First-principles data

- α-cristobalite SiO2(101) surface with 4.9 single silanol groups per nm², band of the antisymmetric C-H stretch of CH3 bonded to N (the lower in wavenumber of 2 such; 3 modes per cell) at the reacting site after the step O-SiMe3* + Sn(NMe2)4 → O-Sn(NMe2)3* + SiMe3(NMe2) (earlier: SiMe3(NMe2) binds at O-H and loses NMe2 as HNMe2), simulation cell of 1.6 nm²: rev-vdW-DF2 (remark: such values missed their lab check in r2SCAN+rVV10; the product may have lower forms) intensity-weighted centroid of the harmonic frequencies 2948 1/cm
- (0001)-oriented β-Si3N4 with 6.0 NH2 and 6.0 NH surface species per nm², band of the wag of BH2 bonded to B and N (mixed with the twist of BH2 bonded to B and N; the higher in wavenumber of 2 such; one mode per cell) at the reacting site after the step N-H* + B2H6 → N-B2H5* + H2, simulation cell of 1.5 nm²: PBEsol (remark: such values missed their lab check in r2SCAN+rVV10; the product may have lower forms) harmonic frequency 1052 1/cm
- wurtzite gallium(III) nitride (space group P6_3mc, hexagonal), Li-B pair (Li_Ga–B_Ga), charge -1, C1 symmetry, local vibrational mode: the 9th highest of 9, in a phonon gap: r2SCAN (remark: its lab check passed, but had no case like this) harmonic vibrational frequency 365 1/cm, harmonic vibrational frequency with the defect's ¹¹B replaced by ¹⁰B 366 1/cm, ω_harm (⁶Li substituted for ⁷Li at the defect Li) 371 1/cm, harmonic LVM frequency for ¹⁵N instead of ¹⁴N at one nitrogen located 1.60 Å from the defect boron 360 1/cm
- amorphous InGaZnO4 with 6.9 OH per nm², band of the rock of CH3 bonded to N (mixed with the antisymmetric N-C stretch of CH3 bonded to N; the 4th highest in wavenumber of 4 such; one mode per cell) at the reacting site before the step O-H* + O-SiMe2(NMe2)* → (O)2SiMe2* + HNMe2 (earlier: SiMe2(NMe2)2 binds at O-H and loses NMe2 as HNMe2), 1.2 nm² cell: r²SCAN+rVV10 (remark: such values missed their lab check in r2SCAN+rVV10; one small patch, and a learned potential made the glass) harmonic frequency 1072 1/cm, harmonic frequency with H replaced by D 832 1/cm